First-principles data

crystal  system  method  remark  ground-state QTAIM charge of W [e]  Bader charge on W in the core-hole state, including the charge of the hole [e]
adsorbate-free W (110) facet  surface W atom (bonded to 10 W, and to N of the adsorbate; 0.1 Å above the adsorbate-free surface's top heavy atom) beside intact adsorbed SiMe3(NHSiMe3), coverage 0.88 per nm²  r2SCAN on r2SCAN+rVV10 geometries  at best metastable, as a reacted form is lower  0.14  -0.44